Simulation summary

alpha-quartz silica, nearest-neighbor C$_{\mathrm{O}}$–C$_{\mathrm{O}}$ pair, charge +1, spin 1/2, about C1 symmetry, nucleus: O with 2 Si at 1.59 to 1.62 Å, 3.78 Å from the atom with the most spin; HSE (remark: this charge is never the stable one); ¹⁷O Fermi contact term -14.9 MHz; oxygen-17 anisotropic hyperfine constant b, defined by A∥ = a + 2b -2.00 MHz; ¹⁷O NQCC -5.39 MHz; nuclear quadrupole coupling asymmetry η 0.13; spin-up minus spin-down electron count in the atom's Voronoi cell 0.012 electrons; s contribution to the site's PAW-sphere spin magnetisation 0.002 electrons
monoclinic HfO2 (P21/c), La on Hf's site, charge 0, spin 1/2, about C1 symmetry, nucleus: O with 3 Hf at 2.05 to 2.14 Å, 4.93 Å from the atom with the most spin; PBEsol on HSE06 geometries; ¹⁷O Fermi contact term -1.34 MHz; oxygen-17 anisotropic hyperfine constant b, defined by A∥ = a + 2b -4.00 MHz; ¹⁷O NQCC 0.58 MHz; spin-up minus spin-down electron count in the atom's Voronoi cell 0.025 electrons